{"compound": "Sr3Mg11", "space_group": "Immm", "method": "r2SCAN", "plasma frequency [eV]": 3.77, "rms Fermi velocity [×10⁵ m/s]": 5.46, "resistivity times mean free path [×10⁻¹⁶ Ω m²]": 20.2, "lowest plasma frequency [eV]": 3.50, "highest plasma frequency [eV]": 4.25, "resistivity times mean free path along best axis [×10⁻¹⁶ Ω m²]": 16.4}
{"compound": "Ba8IrAu3", "space_group": "C222", "method": "r2SCAN", "mean Bader charge (Ba) [e]": 0.86, "mean Bader charge (Ir) [e]": -2.06, "mean Bader charge (Au) [e]": -1.60}
{"compound": "Ra4Au", "space_group": "Pm-3m", "system": "gold-197 Mössbauer spectra", "method": "r2SCAN", "quadrupole splitting (Au) [mm/s]": 0.00}
{"compound": "Cd2GeI6", "space_group": "R-3m", "method": "r2SCAN+rVV10", "energy above hull [meV/atom]": 0.0, "cohesive energy [eV/atom]": 2.29, "density [g/cm³]": 5.45, "formation energy with spin-orbit coupling [eV/atom]": -0.562}